Task: estimate the Meep, on r²SCAN+U with the gap of HSE06 result for wulfenite (PbMoO4) (I41/a).
Answer: wire-grid extinction ratio at 248 nm 17.0 dB and wire-grid transmittance at 248 nm 55 %

Task: estimate the r²SCAN, static, by perturbation theory result for Sb(BO₃)(TeO₃) (#143).
Answer: powder-averaged static d 7.43 pm/V and largest static d for like polarisations 9.81 pm/V

Q: What does DFT (r2SCAN) give for the (110) surface plane of Y₃AlB (#221)?
A: The work function is 2.7 eV.

Task: estimate the DFT (r2SCAN) result for the (202̄1) surface plane of Mo₂P (#189).
Answer: surface energy 1.5 J/m²

Q: What does DFT (r2SCAN) give for the (101̄2) surface plane of WP (#194)?
A: The work function is 4.6 eV.

Q: What does DFT (r2SCAN) give for CsHf₂Zr₄As₄Te₄ (#10)?
A: The volume is 28 Å³ per atom.

Q: What does TASK give for ZrSnO3 (R3m)?
A: The calculated band gap is 4.2 eV.

Task: estimate the r²SCAN+rVV10 with the gap of HSE06, with independent particles result for Ba2OSe (Pmmn) (gap: HSE06).
Answer: thickness for an optical density of 3 at 193 nm 82 nm, film's refractive index n at 193 nm 2.21 and film's extinction coefficient k at 193 nm 1.27